Calculated properties

With HSE06, we obtain for a Ti atom occupying a Hf lattice site (TiHf) in ferroelectric orthorhombic HfO<sub>2</sub> (charge +2, spin 1, about C1 symmetry, nucleus: O with 2 Hf at 2.17 to 2.28 Å, 1 Ti at 2.25 Å and 1 O at 2.49 Å, with the most spin) (remark: a lower, rearranged state exists; the electron may be partly the host's own) a ¹⁷O Fermi contact term of -24.2 MHz, a ¹⁷O anisotropic HFCC A<sub>aniso</sub> (A∥ = A<sub>iso</sub> + 2A_aniso) of -63.1 MHz, an oxygen-17 quadrupole coupling constant (QCC) of -14.0 MHz, a nuclear quadrupole coupling asymmetry η of 0.10, a spin-up minus spin-down electron count in the atom's Voronoi cell of 0.850 electrons and a net s-electron spin within the atom's projector augmented-wave sphere of 0.012 electrons.
With HSE06, we obtain for a defect pair of a Ge atom occupying a Si lattice site and the Cu interstitial (Ge<sub>Si</sub>–Cu<sub>i</sub>) in alpha-quartz SiO<sub>2</sub> in P3<sub>2</sub>21 (charge 0, spin 1/2, about C1 symmetry, nucleus: O with 1 Si at 1.60 Å and 1 Ge at 1.81 Å, 3.2 Å from the atom with the most spin) (remark: this charge is never the stable one) a ¹⁷O Fermi contact term of -76.3 MHz, a ¹⁷O anisotropic HFCC A<sub>aniso</sub> (A∥ = A<sub>iso</sub> + 2A_aniso) of -20.2 MHz, an oxygen-17 quadrupole coupling constant (QCC) of -4.72 MHz, a nuclear quadrupole coupling asymmetry η of 0.73, a spin-up minus spin-down electron count in the atom's Voronoi cell of 0.119 electrons and a net s-electron spin within the atom's projector augmented-wave sphere of 0.009 electrons.
Calculations on a defect pair of an Al atom occupying a Zr lattice site and a Ge atom occupying a Zr lattice site (AlZr–GeZr) in m-ZrO<sub>2</sub> (charge 0, spin 1/2, about C1 symmetry, nucleus: O with 1 Al at 1.93 Å and 1 Zr at 2.21 Å, with the most spin) with HSE06 (remark: a lower, rearranged state exists) yield a ¹⁷O Fermi contact term of -52.4 MHz, a ¹⁷O anisotropic HFCC A<sub>aniso</sub> (A∥ = A<sub>iso</sub> + 2A_aniso) of -124 MHz, an oxygen-17 quadrupole coupling constant (QCC) of -14.0 MHz, a nuclear quadrupole coupling asymmetry η of 0.44, a spin-up minus spin-down electron count in the atom's Voronoi cell of 0.820 electrons and a net s-electron spin within the atom's projector augmented-wave sphere of 0.013 electrons.
With PBEsol on HSE06 geometries, we obtain for a defect pair of a Ta atom occupying a Hf lattice site and the H interstitial (Ta<sub>Hf</sub>–H<sub>i</sub>) in HfZrO<sub>4</sub> in Pc (polar orthorhombic phase, Hf and Zr in alternate (001) planes, charge +1, spin 1/2, about C1 symmetry, nucleus: O with 1 Ta at 2.13 Å, 2 Zr at 2.16 to 2.26 Å, 1 Hf at 2.26 Å and 1 H at 2.43 Å, 2.13 Å from the atom with the most spin) (remark: this charge is never the stable one) a ¹⁷O Fermi contact term of 1.87 MHz, a ¹⁷O anisotropic HFCC A<sub>aniso</sub> (A∥ = A<sub>iso</sub> + 2A_aniso) of -3.62 MHz, an oxygen-17 quadrupole coupling constant (QCC) of 0.96 MHz and a spin-up minus spin-down electron count in the atom's Voronoi cell of 0.037 electrons.
Calculations on a defect pair of a Ga atom occupying an Al lattice site and a vacant Al site (GaAl–VAl) in sapphire (Al<sub>2</sub>O<sub>3</sub>) (charge -1, spin 1, about C1 symmetry, nucleus: O with 3 Al at 1.87 to 1.99 Å, with the most spin) with PBEsol on HSE06 geometries yield a ¹⁷O Fermi contact term of -12.6 MHz, a ¹⁷O anisotropic HFCC A<sub>aniso</sub> (A∥ = A<sub>iso</sub> + 2A_aniso) of -42.4 MHz, an oxygen-17 quadrupole coupling constant (QCC) of -7.65 MHz and a spin-up minus spin-down electron count in the atom's Voronoi cell of 0.555 electrons.
Calculations on a Cr atom occupying a Ge lattice site (CrGe) in rutile GeO<sub>2</sub> in P4<sub>2</sub>/mnm (charge +1, spin 1/2, about D2h symmetry, nucleus: O with 3 Ge at 1.87 to 1.92 Å, 3.34 Å from the atom with the most spin, mean of 4 alike) with HSE06 yield a ¹⁷O Fermi contact term of -0.66 MHz, a ¹⁷O anisotropic HFCC A<sub>aniso</sub> (A∥ = A<sub>iso</sub> + 2A_aniso) of -0.20 MHz, an oxygen-17 quadrupole coupling constant (QCC) of 7.98 MHz, a nuclear quadrupole coupling asymmetry η of 0.04, a spin-up minus spin-down electron count in the atom's Voronoi cell of -0.002 electrons and a PAW-sphere p spin population of the atom of -0.002 electrons.
Calculations on Fe on Ga's site next to In on Ga's site in β-Ga2O3 in C2/m (charge +1, spin 2, on the Ga site with 6 O at a mean 2.00 Å and the Ga site with 6 O at a mean 2.00 Å, about C1 symmetry, nucleus: O with 1 Fe at 1.82 Å, 1 Ga at 1.89 Å and 1 In at 2.17 Å, 1.82 Å from the atom with the most spin) with DD-PBE0 on HSE06 geometries (remark: the ground state is unsure) yield a ¹⁷O Fermi contact term of -7.25 MHz, a ¹⁷O anisotropic HFCC A<sub>aniso</sub> (A∥ = A<sub>iso</sub> + 2A_aniso) of 4.63 MHz, an oxygen-17 quadrupole coupling constant (QCC) of -5.93 MHz and a spin-up minus spin-down electron count in the atom's Voronoi cell of 0.026 electrons.